Computed values

- Ta2TiSi3C6 (P3m1), +2% biaxial strain in the (11-20) plane: GGA-PBEsol (remark: doubtful: the average over energy may be far from the value at the Fermi level itself, and can even change the other way) average DOS within approximately ±0.4 eV of the Fermi level 0.316 states/eV per atom
- Y-Sc-Ru-Ni compound YSc3Ru6Ni2 (R3m, rhombohedral): r²SCAN average DOS within approximately ±0.4 eV of the Fermi level 0.786 states/eV per atom
- HfSn3S6Te2 (P3m1): r2SCAN+D3(BJ) average DOS within approximately ±0.4 eV of the Fermi level 0.176 states/eV per atom
- Fe-Cu-Pd-Ni compound Fe6Cu3PdNi2 (P4/mmm, tetragonal), -2.25% biaxial strain in the (001) plane, other dimensions held: HSE06 average DOS within approximately ±0.4 eV of the Fermi level 0.393 states/eV per atom, spin polarization near the Fermi level -46.00 %, maximum site-projected spin moment 3.179 μ_B
- PbSn4ZnSe6 (lead tin zinc selenide) (P2/m, monoclinic): LDA average DOS within approximately ±0.4 eV of the Fermi level 0.111 states/eV per atom
- NbW3SSe7 (P3m1, trigonal): optB88-vdW average DOS within approximately ±0.4 eV of the Fermi level 0.232 states/eV per atom
- C4N5S3 (P-1, triclinic): r²SCAN average DOS within approximately ±0.4 eV of the Fermi level 0.183 states/eV per atom
- LaCuSb2O7Cl (P4/mmm, tetragonal), at 6 GPa: GGA-PBEsol (remark: doubtful: the average over energy may be far from the value at the Fermi level itself, and can even change the other way) average DOS within approximately ±0.4 eV of the Fermi level 0.432 states/eV per atom
- Cr2CdC (Cm), spins parallel: LDA average DOS within approximately ±0.4 eV of the Fermi level 0.855 states/eV per atom
- Li-Ni compound LiNi5 (R32, rhombohedral), spins ferromagnetic: r²SCAN average DOS within approximately ±0.4 eV of the Fermi level 1.052 states/eV per atom, spin polarization near the Fermi level -72.21 %, maximum site-projected spin moment 0.760 μ_B
- Nb-Mn-Fe-Al compound Nb2Mn2FeAl (Cmcm, orthorhombic): HISS average DOS within approximately ±0.4 eV of the Fermi level 0.482 states/eV per atom, spin polarization near the Fermi level 17.88 %, maximum site-projected spin moment 3.413 μ_B
- Fe-Co-Ni compound Fe3CoNi8 (Cmmm, orthorhombic): mBEEF average DOS within approximately ±0.4 eV of the Fermi level 0.527 states/eV per atom, spin polarization near the Fermi level -48.15 %, maximum site-projected spin moment 3.103 μ_B
- Ti3Nb2V2N7 (titanium niobium vanadium nitride) (R3m, rhombohedral), +1.5% biaxial strain in the (0001) plane: GGA-PBEsol average DOS within approximately ±0.4 eV of the Fermi level 0.587 states/eV per atom, average in-plane normal stress (+ tensile, − compressive) 7.018 GPa
- Ru-Pt-Cu-Al compound RuPtCuAl3 (Cmmm, orthorhombic): GGA-PBEsol average DOS within approximately ±0.4 eV of the Fermi level 0.311 states/eV per atom
- Sr-Ca-Mg-Al compound SrCaMgAl7 (P-4m2, tetragonal): LDA average DOS within approximately ±0.4 eV of the Fermi level 0.289 states/eV per atom
- UPt4B (P6/mmm), +0.5% biaxial strain in the (11-20) plane: r²SCAN (remark: doubtful: the cells may be in different spin or electronic states, so their differences needn't come from the stated change) average DOS within approximately ±0.4 eV of the Fermi level 0.620 states/eV per atom, spin polarization near the Fermi level 51.94 %, maximum site-projected spin moment 2.510 μ_B, ΔE vs. the undeformed cell -14.21 meV per atom
- Ta2SnSi3C6 (P1, triclinic): GGA-PBEsol average DOS within approximately ±0.4 eV of the Fermi level 0.304 states/eV per atom
- Mg2Ni10As3P (C2, monoclinic): HSEsol average DOS within approximately ±0.4 eV of the Fermi level 0.389 states/eV per atom
- Ba2SrFe3O9 (barium strontium iron oxide) (P-3m1, trigonal), +0.75% shear strain between [11-20] and [1-100]: r²SCAN (remark: doubtful: the cell's symmetry or starting geometry may have kept it from a lower structure) average DOS within approximately ±0.4 eV of the Fermi level 0.158 states/eV per atom, ΔE vs. the undeformed cell 0.215 meV per atom
- Ag-Rh-Co-Al compound Ag3Rh3Co6Al4 (Cm, monoclinic): HSE06 average DOS within approximately ±0.4 eV of the Fermi level 0.252 states/eV per atom, spin polarization near the Fermi level -7.21 %, maximum site-projected spin moment 2.233 μ_B
- W-Mo-Ru-Ir compound WMoRu5Ir (C2, monoclinic): SOGGA11 average DOS within approximately ±0.4 eV of the Fermi level 0.849 states/eV per atom
- InB6N4As3 (Imm2, orthorhombic), -0.8% biaxial strain in the (010) plane: GFN1-xTB (tight binding) average DOS within approximately ±0.4 eV of the Fermi level 0.072 states/eV per atom
- HfFe2Pd9 (P4/mmm): AM05 average DOS within approximately ±0.4 eV of the Fermi level 0.899 states/eV per atom, spin polarization near the Fermi level -38.94 %, maximum site-projected spin moment 3.312 μ_B
- NiFeSb2O8 (Cmmm, orthorhombic): r²SCAN (remark: doubtful) average DOS within approximately ±0.4 eV of the Fermi level 0.288 states/eV per atom, spin polarization near the Fermi level -9.34 %, maximum site-projected spin moment 2.378 μ_B